1. non-crystalline In–Ga–Zn oxide with [In]:[Ga]:[Zn] = 2:1:3, Ga atom (bonded to 5 O at 1.85 to 2.00 Å), pristine structure from quench run 6: r2SCAN meta-GGA (remark: such values missed their lab check; a learned potential made the glass) NQCC C_Q for Ga-71 14.8 MHz, η (EFG) 0.46
2. bcc W Σ3 (111)[1-10] symmetric tilt GB with Al at the boundary, W-site substitution, solute areal density 2.87 nm⁻²: PBEsol + Landauer transport (remark: the same calculation in r2SCAN missed its lab check on pure metals' clean boundaries; the functionals differ widely on the added resistance; may not be converged) ΔRA relative to the clean boundary 0.25 fΩ m², ASR (area-specific resistance) 1.66 fΩ m², mean electron reflectance 60.7 %, Landauer–Büttiker conductance per unit area 0.3659 ×10¹⁵ S/m²
3. amorphous In-Zn-O with In:Zn = 1:2, O atom (bonded to 1 In and 3 Zn; 2.74 Å from the defect) at an O vacancy with one H 4.2 Å away (charge -1; as H on metal; the missing O was bonded to 2 In and 2 Zn; the metals nearest to the vacant site are In at 1.6 Å, Zn at 2.0 Å, Zn at 2.5 Å, In at 3.1 Å and Zn at 3.3 Å): r2SCAN meta-GGA (remark: not checked against measurements; a learned potential made the glass; it may ionize in a larger cell; metals trap two of the electrons, and in HSE06 such forms are almost never as stable as charge +1; without the cell's charged background, about 0.2 eV higher per unit of positive charge; with the core hole its sign may differ) initial-state O 1s core-level shift (CLS) from the mean O binding energy in the defect-free film -0.01 eV, initial-state ΔBE(O 1s) vs. the same atom without the defect 0.01 eV
4. TaN in P-62m, interstitial P, most stable site, P takes a site of N and pushes that atom out, P next to 5 N and 5 Ta, host N displaced off the lattice sites, P taken from PH3 with release of H2: r2SCAN meta-GGA (remark: not checked against measurements; the small cell strains the interstitial, raising its energy) solution energy E_sol excluding zero-point energy 4.83 eV, ZPE-corrected solution energy 4.68 eV
5. the gas-phase dissociation GaMe3(NHMe2) → GaMe3 + HNMe2: CCSD(T)//ωB97X-D3(BJ) (remark: not checked against measurements) D_0 0.94 eV
6. gallium antimonide-I, vanadium atom occupying a gallium lattice site: r2SCAN+rVV10 with HSE06 band edges (remark: an unsure finite-size correction; spin-orbit coupling matters here, and is left out; less sure for a partly filled d or f shell; a charge may not be stable; this method missed its lab check) (0/-1) level relative to the valence band maximum 0.78 eV, (0/-1) level's depth below the conduction band minimum 0.10 eV
7. bare rutile TiO2(110), surface Ti atom (bonded to 5 O, and to C of the adsorbate; 0.9 Å below the adsorbate-free surface's top heavy atom) beside the adsorbed product of the step ZnEt2 → ZnEt* + Et*, coverage 0.87 per nm²: PBEsol ΔSCF on r2SCAN+rVV10 geometries (remark: its lab check passed, but had no case like this; its calibration, in a metal, may not carry over; the product may have lower forms; less sure, as electrons probably drifted into a level that the hole pulls down; less sure for a transition metal in a compound) Ti 2p3/2 binding energy (referenced to the vacuum level of the adsorbate-free surface, calibrated to one measured line) 462.89 eV
8. hydroxylated monoclinic HfO2(-111), with 2.3 terminal OH and 2.3 bridging OH per nm², surface Hf atom (bonded to 6 O, and to N of the adsorbate; 1.8 Å below the adsorbate-free surface's top heavy atom; one of 2 alike) beside the adsorbed product of the step O-Hf(C5H5)(NMe2)2* + O → O-Hf(C5H5)(NMe2)(NMeCH2)* + OH (earlier: HfCp(NMe2)3 binds at O-H and loses NMe2 as HNMe2), coverage 0.76 per nm²: r2SCAN on r2SCAN+rVV10 geometries (remark: the product may have lower forms) initial-state Bader charge of Hf (no core hole) 2.64 e, QTAIM charge of Hf in the presence of the core hole, including the hole's charge 2.73 e, ground-state spin moment on the hafnium atom 0.02 μ_B, spin magnetic moment localised on the hafnium site with the core-level vacancy present 0.16 μ_B, full span of initial-state Hf 4f7/2 XPS shifts within the set of like atoms (highest − lowest) 0.14 eV